| formula | symmetry | system | functional | remark | result | measured |
|---|---|---|---|---|---|---|
| Mg3SnS4 | No. 123 | - | HSE12s | - | density of states within about 0.2 eV of the Fermi level 0.016 states/eV per atom | - |
| CaZrPbO5 | No. 2 | -1.2% uniaxial deformation along [100] | HSE06 | - | calculated band gap 3.03 eV | - |
| Rh3NiGa2 | No. 65 | - | r2SCAN | - | lowest optical phonon at the zone centre (negative if imaginary) 86.59 cm⁻¹ | - |
| W8NbMo | No. 2 | biaxially strained by -4.5% in the (001) plane | AM05 | - | calculated band gap 0.00 eV | - |
| KRhSe2 | R3m | - | PBEsol | doubtful | mean electronic relative permittivity 12.32; long-wavelength refractive index (mean over directions) 3.511 | - |
| Nb2SnS3Se3 | P3m1 | - | HSE06+D3(BJ) | - | density of states within about 0.2 eV of the Fermi level 0.361 states/eV per atom | - |
| MgAg2SnSe4 | I-42m | - | HSE06 | - | calculated smallest direct gap 1.056 eV | - |
| α-Zn2V2O7 | - | under biaxial strain of +3% in the (001) plane, other dimensions fixed | r2SCAN0 | - | calculated band gap 5.19 eV | - |
| NaBiSTe | No. 160 | - | PET-OMAD-S (machine-learned potential) | - | lowest optical phonon at the zone centre (negative if imaginary) 76.33 cm⁻¹ | - |
| Ba2ZrGeO6 | No. 225 | - | PBEsol | - | formation energy -2.87 eV per atom | - |
| HfZr2VN4 | No. 47 | - | PBEsol | - | density of states within about 0.2 eV of the Fermi level 0.448 states/eV per atom; spin polarisation near the Fermi level 19.22 %; largest spin moment on one atom 1.011 μB | - |
| Cu2ZnCdV2O8 | No. 12 | - | PET-MAD-S 1.6 (machine-learned potential) | - | shear modulus (Hill average) 41.81 GPa; Young's modulus (Hill average) 112.8 GPa; highest zone-centre vibration of the computed cell 821.2 cm⁻¹; Poisson's ratio (Hill average) 0.348; longitudinal speed of sound in a polycrystal 5.749 km/s; transverse speed of sound in a polycrystal 2.773 km/s | - |
| Pt4NbV3 | No. 139 | - | optPBE-vdW | - | volume 15.0 Å³ per atom | - |
| Na3AgCl3Br | Pm-3m | - | PET-MAD-S 1.6 (machine-learned potential) | - | volume 22.9 Å³ per atom | - |
| GeSiCSn | P3m1 | - | LAK | - | density of states within about 0.2 eV of the Fermi level 0.021 states/eV per atom | - |
| Ca4SOF4 | C2/m | - | SevenNet-0 (machine-learned potential) | - | volume 16.0 Å³ per atom | - |
| Ag2H6N2IBr | No. 6 | - | r2SCAN+D4 | - | volume 14.7 Å³ per atom | - |
| Ti2ZnGe3 | No. 38 | under biaxial strain of +2% in the (100) plane, other dimensions fixed | PBEsol | without LO-TO splitting | highest zone-center phonon frequency 294 cm⁻¹ | - |
| FeSn2 | I4/mcm | - | vdW-DF-C09 | not the ground state | density of states within about 0.4 eV of the Fermi level 0.674 states/eV per atom; spin polarisation near the Fermi level -29.42 %; largest spin moment on one atom 1.904 μB | ordered moment = 1.6 μB (tetragonal, for Fe, neutron diffraction) |
| GaAl6P7 | No. 160 | - | r2SCAN | - | mean electron effective mass 0.33 electron masses | - |
| ordered HgSe0.8Te0.2 | No. 160 | - | BEEF-vdW | - | calculated band gap 0.00 eV | - |
| HfRh | No. 51 | - | WC | - | calculated band gap 0.00 eV | HfRh (phase not stated): band gap = 0 eV (a metal, no gap) |
| BaSr2S3 | No. 164 | - | PBEsol+D3(BJ) | doubtful: it includes the strain energy of another functional's geometry | formation energy -2.32 eV per atom | - |
| NbRhNi | No. 194 | - | WC | - | density of states within about 0.2 eV of the Fermi level 0.574 states/eV per atom | - |